DFT results

## Ga2CS in P3m1, +3.6% biaxial strain in the (10-10) plane
DFT (PBEsol) results
remark: doubtful
calculated minimum direct energy gap: 0.827 eV

## Hf2TiNb2N5 in Immm
MACE-MPA-0 (machine-learned potential) results
atomic volume: 11.0 A^3/atom